First-principles data

At the SevenNet-l3i5 (machine-learned potential) level, RuFe2Al3 (No. 123) shows a G_Hill of 92.67 GPa, an E_Hill of 238.4 GPa, a C11 of 273.8 GPa, a C12 of 134.4 GPa, a C13 of 134.9 GPa and a C33 of 321.4 GPa.
At the PET-OMat-S (machine-learned potential) level, TaWV2C4 (C2/m) (on the lattice of ZrWV2C4) shows a G_Hill of 158.2 GPa, an E_Hill of 392.8 GPa, a VRH Poisson's ratio of 0.242, a speed of sound (longitudinal, polycrystalline) of 6.709 km s⁻¹, a transverse sound velocity v_t of the polycrystalline aggregate of 3.916 km s⁻¹ and a θ_D^el of 593.2 K.
According to MACE-MPA-0 (machine-learned potential), NaBa2O6Br (Fm-3m) has a G_Hill of 39.58 GPa, an E_Hill of 100.0 GPa, a C11 of 119.5 GPa, a C12 of 46.03 GPa, a C44 of 41.61 GPa and a VRH Poisson's ratio of 0.264.
At the DFT-PBEsol level, NaBaCdSb (No. 129) shows a G_Hill of 6.94 GPa, an E_Hill of 19.03 GPa, a C11 of 38.90 GPa, a C12 of 13.27 GPa, a C13 of 20.66 GPa and a C33 of 34.87 GPa.
According to SevenNet-0 (machine-learned potential), LiNi2 (No. 227) has a G_Hill of 49.00 GPa, an E_Hill of 132.5 GPa, a C11 of 188.2 GPa, a C12 of 129.4 GPa, a C44 of 68.97 GPa and a VRH Poisson's ratio of 0.352.
At the DFT (LDA) level, RuAs4 (C2221) shows a G_Hill of 78.17 GPa, an E_Hill of 195.3 GPa, a VRH Poisson's ratio of 0.249, a speed of sound (longitudinal, polycrystalline) of 5.664 km s⁻¹ and a transverse sound velocity v_t of the polycrystalline aggregate of 3.274 km s⁻¹.
According to MACE-MPA-0+D3(BJ) (machine-learned potential), GdInCl6 (No. 15) has a G_Hill of 6.43 GPa, an E_Hill of 15.79 GPa and a VRH Poisson's ratio of 0.228.
At the SevenNet-l3i5 (machine-learned potential) level, Ni2InCuSn4 (P-3m1) shows a G_Hill of 21.90 GPa, an E_Hill of 59.60 GPa, a C11 of 97.41 GPa, a C12 of 58.24 GPa, a C13 of 55.43 GPa and a C33 of 110.7 GPa.
According to SevenNet-l3i5 (machine-learned potential), Ti6IrCu (Pm-3) has a G_Hill of 40.74 GPa, an E_Hill of 111.1 GPa, a C11 of 201.0 GPa, a C12 of 103.7 GPa, a C44 of 36.18 GPa and a VRH Poisson's ratio of 0.364.
According to Stillinger-Weber (force field), Cd3ZnTe2Se2 (Cm) (P1 order with 50% unlike pairs) has a G_Hill of 25.45 GPa, an E_Hill of 65.63 GPa, a maximum zone-centre phonon frequency ω_max of the modelled cell of 291.0 cm⁻¹, a ΔE relative to the C2 configuration of 3.430 meV per atom, a VRH Poisson's ratio of 0.289 and a speed of sound (longitudinal, polycrystalline) of 3.855 km s⁻¹.
According to DFT-PBEsol, Ga2AsBi (No. 122) has a G_Hill of 29.89 GPa, an E_Hill of 75.60 GPa, a C11 of 81.98 GPa, a C12 of 38.71 GPa, a C13 of 40.08 GPa and a C33 of 79.76 GPa.
According to PET-OMat-S (machine-learned potential), Pd4InSn2Sb (No. 25) has a G_Hill of 21.12 GPa, an E_Hill of 58.90 GPa, a VRH Poisson's ratio of 0.395, a speed of sound (longitudinal, polycrystalline) of 3.555 km s⁻¹, a transverse sound velocity v_t of the polycrystalline aggregate of 1.484 km s⁻¹ and a θ_D^el of 185.8 K.